r2SCAN, of the electrons alone, at long wavelengths run on Rb2NaBN2 in I4/mmm finished: index of refraction = 1.772, Δn = 0.130
PBEsol, with HSE06's band energies run on trigonal W₂B₂Se₅S in P3m1, carriers: holes finished: hole mobility μh along the most favorable axis, calculated with full matrix elements = 930 cm²/(V s), in-plane hole mobility (basal plane) = 930 cm²/(V s), hole mobility parallel to the c axis of a uniaxial crystal = 0 cm²/(V s), weighted hole mobility μ(m*_DOS/me)^(3/2) = 490 cm²/(V s), momentum relaxation time τm for holes = 210 fs, abs(S) at nh = 10¹⁸ cm⁻³ (same model) = 410 μV K⁻¹
r2SCAN, for the best-conducting or the mean polarisation run on RhAlSi in Pnma (remark: above a zero of ε1 at 1.13 eV that is too damped to count) finished: lowest plasmon energy for the electric field along the most conductive direction or averaged over directions = 21.07 eV
r2SCAN with independent particles and r2SCAN's gap run on orthorhombic SrMgSi in Pnma finished: high-frequency dielectric constant ε∞ in the independent-particle approximation = 16.61, polarization-dependent absorption edge shift = 0.76 eV